ZrC (space group Fm-3m), Mn diffusion by exchange with a vacancy, substituting for C, as a complex with a vacant C site by r2SCAN meta-GGA (remark: this method missed its lab check; a lower path may be missing) => E_a for diffusion at constant c_v 2.18 eV
cubic diamond (C), Zn at a substitutional site (Zn_C), charge +1, spin 3/2, about Td symmetry, nucleus: C with 3 C at 1.50 Å and 1 Zn at 1.82 Å, with the most spin, mean of 4 alike by HSE06 hybrid DFT => principal ¹³C hyperfine coupling constant of smallest magnitude 1.93 MHz, A(¹³C) principal value (second largest in magnitude) 1.93 MHz, ¹³C hyperfine principal value A_zz (largest in magnitude) 49.6 MHz, core spin-polarisation contribution to the ¹³C Fermi contact term -19.3 MHz
AlTi2C (space group P63/mmc), interstitial Cr diffusion by RPBE on r2SCAN geometries (remark: not checked against measurements) => migration barrier within the (001) plane 0.23 eV, E_m (3D), upper bound 4.60 eV, formation energy of the highest transition state for Cr migration, referenced to bulk Cr 2.33 eV
Ge(100)-2×1 with the dangling bond of every dimer atom saturated by one I, etch step (*Ge)2(*GeI)GeI + HCl(g) → (*Ge)2GeICl + *GeHI (HCl breaking the Ge-Ge dimer bond), lateral cell size: 1.28 nm² by RPBE//r2SCAN+rVV10 (remark: not checked against measurements) => reactant adsorption energy (negative if bound) 0.01 eV, product energy relative to the separated reactants 1.95 eV
reaction Ta((CH3)3CN)(N(CH3)2)2(NH)* → Ta((CH3)3CN)(N(CH3)2)(NH)* + N(CH3)2* on N-terminated ε-TaN(10-11) by harmonic transition-state theory on RPBE//rev-vdW-DF2 => log10 k_fwd (s⁻¹) at 200 °C 1.1, log10 k_fwd (s⁻¹) at 300 °C 3.0, log10 k_fwd (s⁻¹) at 400 °C 4.3, log10 of the site-normalized backward rate constant in s⁻¹ at unit coverages, 300 °C -10.8
HfHCl2* → HfHCl* + Cl* on Hf/N-terminated HfN(100) by RPBE//rev-vdW-DF2 => transition-state energy relative to the adsorbed reactant 0.69 eV
MoP (space group P-6m2), Si diffusion by exchange with a vacancy, substituting for Mo, as a complex with a vacant Mo site by PBEsol on r2SCAN geometries (remark: not checked against measurements; a structure wasn't relaxed in its final electronic state; activation energies built on it missed their lab check) => migration barrier within the (001) plane 3.67 eV, E_m (3D), upper bound 4.42 eV, energy of the highest solute–vacancy exchange transition state above the lowest-energy solute–vacancy pair 3.67 eV
amorphous InGaZnO4 (cooled at 3 K/ps), O atom (bonded to 1 In, 1 Ga and 1 Zn at 1.84 to 2.20 Å) (the higher in coupling of 2 such), defect-free, quenched sample 6 by r2SCAN with semicore states (remark: such values missed their lab check; a learned potential made the glass) => ¹⁷O quadrupolar coupling constant C_Q 5.35 MHz
MoO2Br2 adsorbed on B-precovered Mo(110) with 23.2 B atoms per nm², periodic surface cell of 1.12 square nanometres by rev-vdW-DF2 (remark: a ligand has nearly left the adsorbed molecule) => minimum bond length from adsorbed-species molybdenum to surface boron 2.29 Å, minimum bond length from adsorbed-species oxygen to surface boron 1.46 Å, longest Mo-Br bond length in the adsorbate 2.53 Å, longest Mo-O bond length in the adsorbate 2.19 Å
reaction TiO(CH3CH(CH3)O)* → Ti(CH3CH(CH3)O)* + O* on N/Ti-terminated TiN(100) by rev-vdW-DF2 => stretched Ti-O bond length in the TS geometry (bond breaking) 4.22 Å, transition-state imaginary-mode wavenumber with immobile slab atoms, sign dropped 22 1/cm, transition-state net Bader charge of the adsorbate -0.38 e, ZPE difference between transition state and initial state -0.02 eV
the gas-phase ligand exchange WOF4 + Al(C2H5)3 → WO(C2H5)F3 + Al(C2H5)2F by CCSD(T)//ωB97X-D3(BJ) (remark: not checked against measurements) => ΔH_r(T = 298 K) -84.0 kJ/mol
Zn2SnO4 (space group P4122), interstitial As by DD-RSH-CAM (remark: a lower state may be missing; the host's gap may be too wide; this method missed its lab check) => transition level (3+/+) above E_v 4.00 eV, transition level (3+/+) below E_c 0.78 eV
amorphous SiO2 with a surface OH density of 4.1 nm⁻², band of the O-H stretch of hydrogen-bonded OH bonded to Si (the 2nd highest in wavenumber of 3 such; one mode per cell) at the reacting site after the step O-H* + SiMe3(NEt2) → O-SiMe2(NEt2)* + CH4, slab model with a cell area of 1.5 nm² by DFT (PBEsol) (remark: such values missed their lab check in r2SCAN+rVV10; one small patch, and a learned potential made the glass; the product may have lower forms) => harmonic frequency 3011 1/cm
bare GaN(10-10), ordered monolayer of the phosphonic acid C2H7O3P (R-PO(OH)2 → RPO3H* + H*, R = ethyl, H* on a surface anion) by rev-vdW-DF2 (remark: this kind of calculation missed its lab check; at one density or more, protons moved, so the layer isn't quite the equation's product) => most favourable monolayer density in terms of energy per molecule (of 2.43, 3.04 and 4.06) 3.04 molecules/nm²
polar orthorhombic (Pca21) Hf0.5Zr0.5O2 with La on 6.25% of the cation sites and H on 3.12% of the anion sites, stress-free, one quasi-random Hf15Zr15La2O62H2 cell, single domain, axis 1 the long one and 3 along the polarization as counted from fluorite by DFT (PBEsol) (remark: not checked against measurements) => piezoelectric strain constant d33 -2.6 pm/V, piezoelectric strain constant d31 -2.6 pm/V, piezoelectric strain constant d32 -2.3 pm/V, piezoelectric strain constant d15 -3.0 pm/V, piezoelectric strain constant d24 7.6 pm/V, d33,f of a substrate-clamped film along the c axis -4.26 pm/V
free-standing (101) slab of tetragonal (P42/nmc) Hf0.5Zr0.5O2 with 5 cation layers, indexed with a = 3.6 Å, b = 3.6 Å, c = 5.2 Å, alternating Hf/Zr layers, coverage of 3 HCl per 45 Å² surface cell on each side by r2SCAN on r2SCAN+rVV10 geometries (remark: not checked against measurements; it may have no barrier to the lower form; sensitive to the arrangement of H; only metastable) => absolute vacuum-level difference between the two surfaces 0.23 eV
pristine (-111) facet of m-HfO2, Cl atom (in Cl3Ge; bonded to Ge) of reacted GeCl4 (split into Cl3Ge (on Hf and O) and Cl (on Hf)), adsorbed at a surface density of 0.76 × 10¹⁴ per cm² by HSE06 ΔSCF on r2SCAN+rVV10 geometries (remark: its lab check passed, but had no case like this; other products may be lower) => Cl 2p3/2 binding energy (referenced to the vacuum level of the adsorbate-free surface, calibrated to one measured line) 205.71 eV
β-Ga2O3, Nb substituting for Ga (Nb_Ga), on the octahedral Ga site, q = +1, 1 unpaired e⁻, free-carrier scattering neglected, N_d = 1×10²⁰ cm⁻³, averaged over directions by PBEsol (partly with r2SCAN force constants) + T-matrix and Boltzmann transport (remark: the same calculation in r2SCAN missed its lab check on dopants that give free carriers; the defect's scattering is probably a little low; leaves out scattering by the defect's spin or reorientation) => phonon thermal conductivity at 300 K with defect-induced force-constant changes but no mass difference 15.8 W/m-K
Hf (space group P63/mmc), one carbon atom captured by a single vacancy, equilibrium vacancies, 1 bar CH4 + 1 bar H2, compound formation excluded by r2SCAN meta-GGA (remark: not checked against measurements; a site further from the vacancy may bind it more) => base-10 logarithm of the solid solubility of carbon at 100 °C in atoms per matrix atom -12.9, base-10 logarithm of the solid solubility of carbon at 400 °C in atoms per matrix atom -4.5
wurtzite AlN (space group P63mc), Ca on Al's site next to a vacancy of N, charge +1, spin 1/2, about Cs symmetry, nucleus: N with 4 Al at 1.85 to 1.93 Å, 1.85 Å from the atom with the most spin, mean of 2 alike by HSE06 hybrid DFT => ¹⁴N principal hyperfine coupling constant (smallest in magnitude) 3.88 MHz, intermediate-magnitude principal value of the ¹⁴N hyperfine tensor 3.91 MHz, largest-magnitude principal value of the ¹⁴N hyperfine tensor 7.03 MHz, core contribution to A_iso(¹⁴N) -0.87 MHz
La2O3 (amorphous), reaction La-O + HBr → La-Br + H-O of one molecule with one La-O bond, single representative site, r(La–O) = 2.46 Å, 7 O on the attacked La, 4 La on the leaving O, angles to the bond 104°/106°/135° by r2SCAN+rVV10 (remark: a learned potential made the glass; other bonds change too; the molecule falls apart with no barrier; the attacked bond doesn't fully break; includes a lasting rearrangement of the glass) => ZPE-corrected minus uncorrected reaction energy (both measured from the free gas and the empty glass) 0.15 eV
Ge adatom on W(211) by transition-state theory on r2SCAN+rVV10 with PBEsol's prefactor (remark: this method missed its lab check on barriers; the program warned about an electronic state; the slab's magnetism may be an artefact) => single-path hopping rate in the most favourable direction at 25 °C 5700 s⁻¹, single-path hopping rate in the most favourable direction at 100 °C 310000 s⁻¹, single-path hopping rate in the most favourable direction at 250 °C 3.1e+07 s⁻¹, single-path hopping rate in the most favourable direction at 400 °C 3.9e+08 s⁻¹
B1 MgO, N-Ga pair (N_O–Ga_Mg), charge +1, spin 1/2, about C2v symmetry, nucleus: Ga with 1 N at 1.99 Å and 5 O at 2.02 to 2.06 Å, part of the defect, 1.99 Å from the atom with the most spin by HSE06 hybrid DFT (remark: the isotropic part lacks core polarization) => gallium-69 contact hyperfine constant -107 MHz, b(⁶⁹Ga) (axial hf term, A∥ = a + 2b) 0.97 MHz
surface reaction CFCCHC(CF2)O* → CF2CCHCCF* + O* over θ-CuAl2(101) (Al/Cu termination) by r2SCAN+rVV10//rev-vdW-DF2 (remark: the same calculation in rev-vdW-DF2 missed its lab check; the surface itself rearranges) => transition-state energy relative to the adsorbed reactant 0.77 eV